## Ge4Se3S [P-1], Pd on Ge's site, an ordered alloy, on the 2i site with 1 S + 2 Se neighbours at a mean 2.53 Å
HSE06 results
remark: unreliable, as a larger cell changes the relaxation energy greatly
lattice relaxation energy for hole capture by the -2 charge state: 0.30 eV

## gas-phase reaction [InMe2Cl]2 → 2 InMe2Cl
a collision-limit estimate on PBE0-D3(BJ) results
remark: not checked against measurements
upper bound on log10(k∞/s⁻¹) at 200 °C: 4.3
upper bound on log10(k∞/s⁻¹) at 300 °C: 6.9
upper bound on log10(k∞/s⁻¹) at 400 °C: 8.6